Simulation summary

Formula; Symmetry; Functional; Remark; Mean altermagnetic splitting in HSE06 [eV]
Fe4SiO5(PO4)F; P2/m; a test of r²SCAN+U's magnetic order (no splitting calculated); -; 0.000
orthorhombic vanadium(II) fluoride; Pbcn; a study of an altermagnet's splitting in HSE06 (with r²SCAN+U's k-mesh correction); from a coarse k-mesh; 0.006
CuMnVO5; C2/c; a study of an altermagnet's splitting in HSE06 (with r²SCAN's k-mesh correction); from a coarse k-mesh; 0.132
MnCrVSe3; Cc; a study of an altermagnet's splitting in HSE06 (with r²SCAN's k-mesh correction); from a coarse k-mesh; 0.092
monoclinic Cr2F6Li; Pc; a test of r²SCAN+U's magnetic order (no splitting calculated); -; 0.000
orthorhombic CsF6MnTc; Imma; a test of r²SCAN's magnetic order (no splitting calculated); -; 0.000
tetragonal GeMnO4; I41md; a study of an altermagnet's splitting in HSE06 (with r²SCAN+U's k-mesh correction); from a coarse k-mesh; 0.043
tetragonal Ga2O6Re; P42/mnm; a study of an altermagnet's splitting in HSE06 (with r²SCAN's k-mesh correction); -; 0.067
tetragonal CuMn2NaP2; P4/nmm; a test of r²SCAN's magnetic order (no splitting calculated); -; 0.000
hexagonal CrMn2Te3; P6322; a test of r²SCAN+rVV10's magnetic order (no splitting calculated); -; 0.000
rhombohedral NaO2V; R-3m; a test of r²SCAN+U's magnetic order (no splitting calculated); -; 0.000
MnPd2F6; P42/mnm; a study of an altermagnet's splitting in HSE06 (with r²SCAN+U's k-mesh correction); -; 0.032
monoclinic Cr2CuKSe4; C2; a test of r²SCAN's magnetic order (no splitting calculated); -; 0.000
triclinic CoO6Sr2Tc; P-1; a test of r²SCAN+U's magnetic order (no splitting calculated); -; 0.000
orthorhombic Mn2SSe3Sn; Amm2; a study of an altermagnet's splitting in HSE06 (with r²SCAN's k-mesh correction); -; 0.081
monoclinic Ba2Ni2O5; C2; a study of an altermagnet's splitting in HSE06 (with r²SCAN's k-mesh correction); from a coarse k-mesh; 0.020
tetragonal CrMoO4; I41md; a test of r²SCAN+U's magnetic order (no splitting calculated); -; 0.000
Ag2Co2SnS5; C2; a study of an altermagnet's splitting in HSE06 (with r²SCAN's k-mesh correction); -; 0.071
monoclinic AgBi5Ca5Mn2; C2; a study of an altermagnet's splitting in HSE06 (with r²SCAN+rVV10's k-mesh correction); -; 0.031
Ca2CoGaO5; P1; a test of r²SCAN+U's magnetic order (no splitting calculated); -; 0.000
tetragonal Cl6Cs2Rh; I4/mmm; a test of r²SCAN+rVV10's magnetic order (no splitting calculated); -; 0.000
triclinic CrO5SiTi; P-1; a test of r²SCAN+U's magnetic order (no splitting calculated); -; 0.000
Fe(OH)Cl; Cmc21; a test of r²SCAN's magnetic order (no splitting calculated); -; 0.000
SrOsO3; Pnma; a test of r²SCAN's magnetic order (no splitting calculated); -; 0.000
AcBiFe2O6; Cm; a study of an altermagnet's splitting in HSE06 (with r²SCAN's k-mesh correction); from a coarse k-mesh; 0.084
tetragonal Cr2O4Pd; I41/amd; a test of r²SCAN+U's magnetic order (no splitting calculated); -; 0.000
monoclinic I5Mn2Rb; C2; a study of an altermagnet's splitting in HSE06 (with r²SCAN's k-mesh correction); -; 0.052
manganese metagermanate perovskite; -; a study of an altermagnet's splitting in HSE06 (with r²SCAN+U's k-mesh correction); from a coarse k-mesh; 0.018
brown phase BaCuNd2O5; -; a test of r²SCAN's magnetic order (no splitting calculated); -; 0.000
orthorhombic F4Fe2MnO2; Pnnm; HSE06; from a coarse k-mesh; 0.001
RbBiCu2F8; I422; a test of r²SCAN's magnetic order (no splitting calculated); -; 0.000
YCrO3; Pnma; a study of an altermagnet's splitting in HSE06 (with r²SCAN's k-mesh correction); from a coarse k-mesh; 0.017